Simulation summary

Q: What does SCAN+rVV10 give for a Pb atom occupying a Ga lattice site in AgZnGaTe3 (Cm) (25% Pb)?
A: The calculated highest occupied to lowest unoccupied eigenvalue gap is 0.000 eV.

Q: What does optB88-vdW give for a Se atom occupying an As lattice site (site 4 of 5) in ordered In0.875Ga0.125As0.625Sb0.375 (Pm) (1 in 10)?
A: The calculated highest occupied to lowest unoccupied eigenvalue gap is 0.000 eV.